Calculated properties

| compound | symmetry | theory | optical absorption edge at 1 μm⁻¹ (direct transitions only) [eV] | computed absorption edge offset above Eg [eV] | optical absorption edge at 10 μm⁻¹ (direct transitions only) [eV] | α_dir(589 nm) [per μm] | ideal solar cell efficiency for a 0.5 μm thick absorber with direct absorption only [%] |
|---|---|---|---|---|---|---|---|
| Ba3Al2(PO4)4 | P-1 | r2SCAN shifted to the HSE06 gap | 7.79 | 0.88 | 8.58 | 0.00 | 0.0 |
| triclinic CaFeO7P2 | P-1 | r2SCAN+U shifted to the HSE06 gap | 4.54 | 0.25 | 6.86 | 0.00 | 0.0 |
| trigonal Cl9K3Sb2 | P-3m1 | r2SCAN+rVV10 shifted to the HSE06 gap | 2.92 | 0.16 | 3.13 | 0.00 | 5.1 |
| orthorhombic KO6SV | P2_12_12_1 | r2SCAN shifted to the HSE06 gap | 3.30 | 0.04 | 3.86 | 0.00 | 1.9 |
| orthorhombic calcium selenite | Pnma | r2SCAN shifted to the HSE06 gap | 5.96 | 0.31 | 6.11 | 0.00 | 0.0 |
| orthorhombic BCu2H2LiO10P2 | P2_12_12_1 | r2SCAN shifted to the HSE06 gap | 4.15 | 0.07 | 4.16 | 0.00 | 0.0 |
| bromopyromorphite (BrO12P3Pb5) | - | r2SCAN shifted to the HSE06 gap | 4.85 | 0.42 | 5.38 | 0.00 | 0.0 |
| FrSc(SeO4)2 | P-3 | r2SCAN shifted to the HSE06 gap | 6.35 | 0.13 | 6.62 | 0.00 | 0.0 |
| FrBiO2 | C2/c | r2SCAN+rVV10 shifted to the HSE06 gap | 3.53 | 0.11 | 4.14 | 0.00 | 0.9 |
| tetragonal CsNaTe | P4/nmm | r2SCAN+rVV10 shifted to the HSE06 gap | 3.03 | 0.13 | 3.60 | 0.00 | 4.0 |
| triclinic C13H14Cl2N2O2RuS | P-1 | r2SCAN+rVV10 shifted to the HSE06 gap | 3.49 | 0.18 | 3.96 | 0.00 | 0.8 |
| hexagonal AlLa3S7Zn | P6_3 | r2SCAN shifted to the HSE06 gap | 3.60 | 0.29 | 4.04 | 0.00 | 0.8 |